r²SCAN+SOC run on tetragonal Sc2Rh4Pt2B (I4/mmm), neutral Pt_Rh, 36-atom simulation cell finished: density of states within about 0.4 eV of the Fermi level = 0.606 states/eV per atom
rSCAN run on monoclinic Sn4PtS5Se5 (Cm), sheet, 2 layers thick (remark: doubtful) finished: ionization potential = 6.31 eV
r²SCAN+rVV10 run on rhombohedral ZrTi3Se8 (R-3m), sheet, 2 layers thick finished: density of states within about 0.2 eV of the Fermi level = 0.138 states/eV per atom
HSE12 run on ScHfSn, (100) film, t_film ≈ 8 Å, surface ∥ parent {110}_tet, Ti replacing the outermost Sc finished: work function = 3.68 eV
r2SCAN run on SrCa2LaRu (P4/mmm), neutral La-on-Ru antisite, 30-atom cell finished: mean outward shift of the defect site's first shell of neighbours = 0.228 Å, largest shift of a host atom = 0.319 Å
PET-MAD-S 1.6+D3(BJ) (machine-learned potential) run on CsTiSeS2 (P-1) finished: volume = 30.4 Å³/atom
mTASK run on RhSbS3 (P21/m), sheet, 1 layer finished: ionization potential = 4.92 eV
r2SCAN run on triclinic Ag4Zn4Al3GaTe12 (P1) finished: electron effective mass = 0.14 m_e
r2SCAN run on orthorhombic La5CoAu2(010) slab (Pbam), film thickness 18.6 Å finished: surface energy = 0.83 J/m2
r2SCAN run on CaSn2 (R-3m), In substituting for Sn (6-fold site), 6.25% In finished: lattice constant a = 4.500 Å, lattice constant c = 31.56 Å, mean distance from the doped site to its 6 nearest neighbours = 3.020 Å, change in volume per atom = -0.306 %
PET-OMAD-S (machine-learned potential) run on tetragonal Rb2CdSnTe4 (I-42m) finished: volume = 35.2 Å³/atom
PBEsol run on monoclinic Ga3Al5As8 (Pm), neutral As_Ga (site 2 of 3), 64-atom supercell, referenced to the pure elements finished: formation energy = 2.02 eV
HSE06 run on monoclinic zinc silicon diphosphide (ZnSiP2) (C2) finished: volume = 19.0 Å³/atom
PET-OMAD-S (machine-learned potential) run on HfZrGe2 (Pmc21) (remark: without LO-TO splitting) finished: highest zone-center phonon = 247 cm-1
r2SCAN run on CdClI, Br_Cl in a sheet, 1 in every 12 substituted finished: substitution energy = 0.29 eV
HSE06 run on tetragonal Ba2Pt3PdZn4 (P-4m2), neutral H_i, 30-atom supercell, referenced to the pure elements (remark: doubtful: it includes the strain energy of another functional's geometry) finished: formation energy = 0.25 eV